Calculated properties

Q: What does HSE give for Cu4Pd2Co8NiPt [I4/mmm] (remark: doubtful: it includes the strain energy of another functional's geometry)?
A: The formation energy per atom is -0.12 eV/atom.

Q: What does SCAN give for the sodium copper sulfide NaCu4S4 [P-3m1] (remark: doubtful: it includes the strain energy of another functional's geometry)?
A: The formation energy per atom is -0.49 eV/atom.

Q: What does GGA-PBEsol give for the strontium telluride Sr4Te3 [R-3m]?
A: The formation energy per atom is -1.45 eV/atom.

Q: What does r²SCAN give for Cd2Zn4STeSe4 [Cm]?
A: The formation energy per atom is -0.76 eV/atom.

Task: estimate the vdW-DF3-opt1 result for an isolated sheet of indium lead fluoride In2PbF4 [I4/mmm] (1 layer thick).
Answer: formation energy per atom -2.00 eV/atom

Q: What does r²SCAN give for AgInTeSe [Pc]?
A: The formation energy per atom is -0.44 eV/atom.

Task: estimate the GGA-PBEsol result for NiCu2Zn3 intermetallic [P4/mmm].
Answer: formation energy per atom -0.15 eV/atom

Task: estimate the HSE result for LaPd4Sn6 [I-42m] (remark: doubtful: it includes the strain energy of another functional's geometry).
Answer: formation energy per atom -0.62 eV/atom

Task: estimate the r2SCAN+rVV10 result for the yttrium manganese gallium boride Y2Mn2Ga2B [C2/m].
Answer: formation energy per atom -0.31 eV/atom

Q: What does GGA-PBEsol give for CoNiB [Fdd2]?
A: The formation energy per atom is -0.24 eV/atom.

Q: What does PBEsol+D3(BJ) give for Cs2CdGeO4 [I-4] (remark: doubtful: it includes the strain energy of another functional's geometry)?
A: The formation energy per atom is -1.70 eV/atom.

Task: estimate the MS0 result for Zn8S3O2SeTe2 [Pmm2] (remark: doubtful: it includes the strain energy of another functional's geometry).
Answer: formation energy per atom -0.70 eV/atom

Task: estimate the GGA-PBEsol result for HfTa4C3N [Cm].
Answer: formation energy per atom -0.85 eV/atom

Task: estimate the BEEF-vdW result for Cd4PdPtCu6 [R-3m] (remark: doubtful: it includes the strain energy of another functional's geometry).
Answer: formation energy per atom -0.10 eV/atom

Q: What does DFT-LDA give for Y5Au4Al [P4/mmm]?
A: The formation energy per atom is -0.81 eV/atom.

Task: estimate the HSE result for In3SbS6 [P2_1/m] (remark: doubtful: it includes the strain energy of another functional's geometry).
Answer: formation energy per atom -0.55 eV/atom

Q: What does r²SCAN give for Hf2Ag5Au3 intermetallic [Amm2]?
A: The formation energy per atom is -0.11 eV/atom.

Q: What does GGA-PBEsol give for the hafnium zirconium carbide Hf3ZrC4 [P4/mmm]?
A: The formation energy per atom is -0.99 eV/atom.

Q: What does PET-OMat-S (machine-learned potential) give for SnPb3Se2Te2 [Fmm2]?
A: The formation energy per atom is -0.44 eV/atom.

Task: estimate the TM result for In7P6As [Cm] (remark: doubtful: it includes the strain energy of another functional's geometry).
Answer: formation energy per atom -0.16 eV/atom

Task: estimate the r²SCAN result for IrRh4In5 intermetallic [P4/mmm].
Answer: formation energy per atom -0.44 eV/atom

Task: estimate the r2SCAN+SOC result for La2Rh2In3 [C2/m] (remark: doubtful: it includes the strain energy of another functional's geometry).
Answer: formation energy per atom -0.74 eV/atom

Task: estimate the DFT-LDA result for the vanadium chromium iridium silicide VCrIrSi [F-43m] (remark: doubtful: it includes the strain energy of another functional's geometry).
Answer: formation energy per atom -0.50 eV/atom

Task: estimate the DFT-LDA result for Ta2AuAl intermetallic [I4/mmm] (remark: doubtful: it includes the strain energy of another functional's geometry).
Answer: formation energy per atom -0.26 eV/atom

Q: What does GGA-PBEsol give for Rh2PdSn intermetallic [I4/mmm]?
A: The formation energy per atom is -0.30 eV/atom.

Q: What does PBEsol+D3 give for InGaSSe [Pmn21] (remark: doubtful: it includes the strain energy of another functional's geometry)?
A: The formation energy per atom is -0.59 eV/atom.

Q: What does r2SCAN+SOC give for the titanium molybdenum carbide Ti4MoC4 [I4/m]?
A: The formation energy per atom is -0.86 eV/atom.

Task: estimate the r2SCAN+SOC result for Rh3Pt5 intermetallic [I4/mmm] (remark: doubtful: it includes the strain energy of another functional's geometry).
Answer: formation energy per atom -0.02 eV/atom

Task: estimate the MACE-MPA-0 (machine-learned potential) result for Rh2Pt intermetallic [I4/mmm].
Answer: formation energy per atom -0.02 eV/atom

Task: estimate the r²SCAN result for the zirconium vanadium oxide Zr3VO [Cmcm].
Answer: formation energy per atom -1.17 eV/atom

Task: estimate the GGA-PBEsol result for AgGa4Al3 intermetallic [C2/m].
Answer: formation energy per atom 0.02 eV/atom

Q: What does GGA-PBEsol give for ZrTiGe [Ima2]?
A: The formation energy per atom is -0.68 eV/atom.